{"compound": "Sr3Au2", "space_group": "R-3", "system": "+1.12% shear strain between [0001] and [11-20]", "method": "PET-OMat-S (machine-learned potential)", "strain energy [meV atom⁻¹]": 0.146, "shear stress τ [GPa]": 0.124}
{"compound": "triclinic Sr2MoCrO6", "space_group": "P-1", "method": "r2SCAN", "largest atomic spin magnetic moment [Bohr magnetons]": 2.650}
{"compound": "tetragonal MnFeCo3Ni3", "space_group": "P4mm", "method": "WC", "remark": "doubtful: it includes the strain energy of another functional's geometry", "formation energy per atom [eV atom⁻¹]": 0.00}
{"compound": "SbVSe4", "space_group": "P-6m2", "method": "PBE+D3(BJ)", "formation energy per atom [eV atom⁻¹]": -0.26}
{"compound": "trigonal Al3Pt2", "space_group": "P-3m1", "method": "PBEsol", "average DOS within approximately ±0.2 eV of the Fermi level [states/eV per atom]": 0.177}
{"compound": "hexagonal ordered Ge0.75Si0.25", "space_group": "P-6m2", "system": "+2% uniaxial strain along [0001]", "method": "LDA", "strain energy [meV atom⁻¹]": 4.542, "uniaxial tensile stress (negative in compression) [GPa]": 3.401}
{"compound": "trigonal Ga2ScN3", "space_group": "P3m1", "method": "HSE06", "calculated electronic band gap [eV]": 3.22}
{"compound": "orthorhombic HfMoSi", "space_group": "Pnma", "system": "+3.38% shear strain between [100] and [010]", "method": "PBE", "average DOS within approximately ±0.4 eV of the Fermi level [states/eV per atom]": 0.433}